Simulation summary

With PW91, we obtain for CdSnN2 [P3m1] (at 3 GPa) a density of states within about 0.2 eV of the Fermi level of 0.177 states/eV per atom and a mean Fermi velocity of 1.807 10⁵ m/s. Calculations on WReS3Te [No. 156] with r2SCAN+rVV10 yield a density of states within about 0.2 eV of the Fermi level of 0.295 states/eV per atom, a spin polarisation near the Fermi level of 53.52 % and a largest spin moment on one atom of 0.682 μB. With GGA-PBEsol, we obtain for PbNi2O3 [No. 65] (at a pressure of 4 GPa) a density of states within about 0.2 eV of the Fermi level of 0.672 states/eV per atom, a spin polarisation near the Fermi level of -27.72 % and a largest spin moment on one atom of 0.211 μB. Calculations on HgMnSi [No. 216] (cell parameters taken from AuMnSi) with GGA-PBEsol yield a density of states within about 0.2 eV of the Fermi level of 0.519 states/eV per atom, a mean Fermi velocity of 5.210 10⁵ m/s, a spin polarisation near the Fermi level of -44.15 % and a largest spin moment on one atom of 3.749 μB. Calculations on CoNiSi2 [No. 31] with GGA-PBEsol yield a density of states within about 0.2 eV of the Fermi level of 0.348 states/eV per atom. Calculations on TaMoSSe3 [No. 156] (biaxially strained by -0.5% in the (0001) plane) with r2SCAN+rVV10 yield a density of states within about 0.2 eV of the Fermi level of 0.419 states/eV per atom. With optB88-vdW, we obtain for TaWMo3P5 [No. 156] ((10-10) biaxial strain, ε∥ = -2.4%, ε⊥ = 0) a density of states within about 0.2 eV of the Fermi level of 0.377 states/eV per atom. With LAK, we obtain for Li4SnSiAs4 [No. 38] (cell parameters taken from Li4SnSiP4) a density of states within about 0.2 eV of the Fermi level of 0.173 states/eV per atom. With LDA, we obtain for La2MoSbSe2 [No. 115] a density of states within about 0.2 eV of the Fermi level of 0.764 states/eV per atom. Calculations on NbVN2 [P3m1] with PW91 yield a density of states within about 0.2 eV of the Fermi level of 0.566 states/eV per atom and a mean Fermi velocity of 2.598 10⁵ m/s. Calculations on niobium mononitride [No. 225] with r²SCAN yield a density of states within about 0.2 eV of the Fermi level of 0.478 states/eV per atom and a mean Fermi velocity of 8.497 10⁵ m/s. With GGA-PBEsol, we obtain for Ta2Br [No. 12] a density of states within about 0.2 eV of the Fermi level of 0.694 states/eV per atom, a mean Fermi velocity of 4.051 10⁵ m/s, a shear modulus (Hill average) of 61.17 GPa, a Young's modulus (Hill average) of 157.4 GPa, a Poisson's ratio (Hill average) of 0.287 and a longitudinal speed of sound in a polycrystal of 3.944 km/s. With WC, we obtain for Li4Na2HgPb [P4/mmm] (+1.6% biaxial strain in the (001) plane, other dimensions held) a density of states within about 0.2 eV of the Fermi level of 0.425 states/eV per atom. Calculations on Hf2ZrSe4Te2 [No. 156] with rev-vdW-DF2 yield a density of states within about 0.2 eV of the Fermi level of 0.221 states/eV per atom. With GGA-PBEsol, we obtain for AlW3Mo4 [P2] (+3.6% shear strain between [010] and [100]) a density of states within about 0.2 eV of the Fermi level of 0.558 states/eV per atom, an energy relative to the unstrained cell of 6.656 meV/atom and a shear stress of 3.867 GPa. With r²SCAN, we obtain for KLaHfNbO6 [No. 216] (at a pressure of 2.5 GPa) a density of states within about 0.2 eV of the Fermi level of 0.252 states/eV per atom. Calculations on CoNi2Cu [No. 99] (biaxially strained by -3% in the (001) plane) with GGA-PBEsol yield a density of states within about 0.2 eV of the Fermi level of 1.132 states/eV per atom, a mean Fermi velocity of 2.615 10⁵ m/s, a spin polarisation near the Fermi level of -64.85 % and a largest spin moment on one atom of 1.773 μB. With AM05, we obtain for Pd4Se [No. 114] a density of states within about 0.2 eV of the Fermi level of 0.472 states/eV per atom. Calculations on IrNiGeSi [No. 26] (+1.2% uniaxial deformation along [001]) with MS2 yield a density of states within about 0.2 eV of the Fermi level of 0.340 states/eV per atom. Calculations on NaFeNb2O6 [P4/mmm] with LAK yield a density of states within about 0.2 eV of the Fermi level of 0.351 states/eV per atom, a spin polarisation near the Fermi level of -57.27 % and a largest spin moment on one atom of 3.299 μB. Calculations on BaCaNI [No. 25] with GGA-PBEsol yield a density of states within about 0.2 eV of the Fermi level of 0.116 states/eV per atom. With GGA-PBE, we obtain for γ′-tetracobalt nitride a density of states within about 0.2 eV of the Fermi level of 1.351 states/eV per atom, a spin polarisation near the Fermi level of -80.83 %, a shear modulus (Hill average) of 96.53 GPa, a Young's modulus (Hill average) of 253.1 GPa, an elastic constant C11 of 398.2 GPa and an elastic constant C12 of 135.4 GPa. With GGA-PBE, we obtain for TaPbSe2 [P-6m2] a density of states within about 0.2 eV of the Fermi level of 0.405 states/eV per atom and a mean Fermi velocity of 5.203 10⁵ m/s. Calculations on dihafnium sulfide [No. 194] (biaxially strained by -0.75% in the (11-20) plane) with PW91 yield a density of states within about 0.2 eV of the Fermi level of 0.386 states/eV per atom.